First-principles data

Formula	Case	Functional	Remark	Result
TiN(111), with a full layer of NH in the places of the next N	C atom (in C6H18N3Ti; bonded to 3 H and C; one of 2 alike) of the adsorbed product of the step N-Ti(NEtMe)3* + NH3 → N-Ti(NH2)(NEtMe)2* + HNEtMe (earlier: Ti(NEtMe)4 binds at N-H and loses NEtMe as HNEtMe), coverage 1.08 per nm²	PBEsol ΔSCF on r2SCAN+rVV10 geometries	its lab check passed, but had no case like this; an idealized termination; the product may have lower forms; the hole is probably overscreened in this small cell; a charge-transfer final state, so the main line may lie higher	C 1s binding energy (referenced to the Fermi level, calibrated to one measured line) 285.80 eV
amorphous In-Ga-Zn oxide (In:Ga:Zn = 1:2:1)	Ga atom (bonded to 5 O; 2.92 Å from the defect) at an O vacancy with one H 2.3 Å away (charge -1; as H on metal; the missing O was bonded to 1 In, 2 Ga and 1 Zn; the metals nearest to the vacant site are Ga at 1.6 Å, In at 1.7 Å, Ga at 2.5 Å, Zn at 2.6 Å and In at 3.7 Å)	HSE06 on r2SCAN geometries	such values missed their lab check; a learned potential made the glass; metals trap two of the electrons, and in HSE06 such forms are almost never as stable as charge +1	quadrupole interaction constant C_Q of the ⁷¹Ga nucleus 11.5 MHz